When GdScO3 in Pnma is calculated with r2SCAN meta-GGA, the hole effective mass along the b axis is 1.1 m₀, the mh* along c is 4.6 m₀ and the mh* along a is 4.7 m₀.